DFT-r2SCAN run on monoclinic Ba2Mg2BiSbH2 [P21/m] finished: theoretical bandgap = 1.2 eV
HISS run on orthorhombic Ca2MgPAs(100) surface [Cmc21], 8.4 Å film finished: theoretical bandgap = 1.4 eV
DFT-r2SCAN run on Sr2SiO4 [P21/m], (010) surface, 14.2 Å film finished: theoretical bandgap = 4.3 eV
DFT-r2SCAN run on orthorhombic intermetallic TiCo6Al5(010) surface [Cmmm], 12.0 Å film finished: theoretical bandgap = 0.0 eV